Calculations on NiCr$_{2}$SnO$_{6}$ [R3, No. 146] with DFT-r2SCAN yield a ΔE$_{f}$ of -1.96 eV per atom.
Calculations on TaMoVCrC$_{2}$ [P4mm, No. 99] (uniaxial strain ε = +2% along [110]) with PET-OMat-S (machine-learned potential) yield a strain-induced change in total energy of 6.814 meV atom⁻¹ and a σ$_{uniaxial}$ (tensile > 0) of 9.105 GPa.